Calculated properties

At the r²SCAN level, tetragonal Hf₅ZrFe₄ (P4/mmm) shows a calculated band gap with spin-orbit coupling of 0.00 eV. At the r²SCAN level, hexagonal Sc₂AgZn₆ (P6/mmm) shows a field gradient Vzz (Sc) of -1.17 ×10²¹ V/m², a field gradient's asymmetry (Sc) of 0.00, a quadrupole coupling size (Sc) of 6.25 MHz, a highest NQR line (Sc) of 1.34 MHz, a field gradient Vzz (Ag) of -1.30 ×10²¹ V/m² and a field gradient's asymmetry (Ag) of 0.00.